Calculated properties

With RPBE, we obtain for a neutral phosphorus vacancy in Al3PAs2 [#119] (30-atom cell) a net spin magnetisation per cell of 1 μ_B and a largest atomic spin magnetic moment of 0.035 μ_B.
With PBE, we obtain for aluminum-site mercury in ordered In0.5Al0.5N [#122] (1 in 10) a net spin magnetisation per cell of 1 μ_B and a largest atomic spin magnetic moment of 0.119 μ_B.
With rev-vdW-DF2, we obtain for sulfur-site chlorine in ordered GaSe0.5S0.5 [#187] (1 in 8) (remark: doubtful: the moment doesn't fit the electron count, so bands are partly filled on this k-mesh) a net spin magnetisation per cell of 0.556 μ_B and a largest atomic spin magnetic moment of 0.044 μ_B.
Calculations on F substituting for O (site 1 of 2) in Li2BeSiO4 [C2221] (12.5% F) with WC yield a net spin magnetisation per cell of 1 μ_B and a largest atomic spin magnetic moment of 0.270 μ_B.
With PBE+D4, we obtain for a neutral Al interstitial in GaAl4As3Sb2 [Cm] (30-atom cell) (remark: doubtful) a net spin magnetisation per cell of 0.000 μ_B and a largest atomic spin magnetic moment of 0.000 μ_B.
With r2SCAN, we obtain for oxygen-site nitrogen (site 1 of 2) in SiCO4 [#20] (12.5% N) a net spin magnetisation per cell of 1 μ_B and a largest atomic spin magnetic moment of 0.449 μ_B.
Calculations on Fe substituting for Zn in ZnTlGaO4 [R3m] (1 in 4) with PBEsol (remark: doubtful: the moment doesn't fit the electron count, so bands are partly filled on this k-mesh) yield a net spin magnetisation per cell of 4.723 μ_B and a largest atomic spin magnetic moment of 3.803 μ_B.
With PBE, we obtain for H substituting for O in rock-salt ZnO [Fm-3m] (25% H) (remark: doubtful) a net spin magnetisation per cell of 0.157 μ_B and a largest atomic spin magnetic moment of 0.015 μ_B.
Calculations on a neutral V interstitial in Bi3V3N8 [Pm] (28-atom cell) with PBE yield a net spin magnetisation per cell of 0.999 μ_B and a largest atomic spin magnetic moment of 0.395 μ_B.
Calculations on manganese-site iron in rutile MnF2 [#136] (1 in 8) with PBE yield a net spin magnetisation per cell of 1 μ_B and a largest atomic spin magnetic moment of 4.886 μ_B.
With PBE, we obtain for a neutral native nitrogen interstitial in cubic Si3N4 (28-atom cell) (remark: doubtful) a net spin magnetisation per cell of 0.500 μ_B and a largest atomic spin magnetic moment of 0.105 μ_B.
Calculations on a neutral N vacancy (next to 1 Al and 3 B) in AlBN2 [R3m] (28-atom cell) with PBEsol yield a net spin magnetisation per cell of 0.999 μ_B and a largest atomic spin magnetic moment of 0.072 μ_B.
With vdW-DF2, we obtain for a neutral sulfur vacancy (site 1 of 3) in ordered Hf0.75Ti0.25S2 [#10] (24-atom cell) a net spin magnetisation per cell of 1.998 μ_B and a largest atomic spin magnetic moment of 0.661 μ_B.
Calculations on a neutral scandium vacancy in ordered Sc0.5Al0.5N [#12] (32-atom cell) with LDA (remark: doubtful) yield a net spin magnetisation per cell of 0.079 μ_B and a largest atomic spin magnetic moment of 0.034 μ_B.
With WC, we obtain for a neutral Cd vacancy (site 1 of 6) in Cd6S3Se2Te [P3m1] (36-atom cell) (remark: doubtful: the moment doesn't fit the electron count, so bands are partly filled on this k-mesh) a net spin magnetisation per cell of 0.570 μ_B and a largest atomic spin magnetic moment of 0.059 μ_B.
With r2SCAN+rVV10, we obtain for a neutral indium vacancy in wolframite InTaO4 [#13] (24-atom cell) a net spin magnetisation per cell of 3 μ_B and a largest atomic spin magnetic moment of 0.642 μ_B.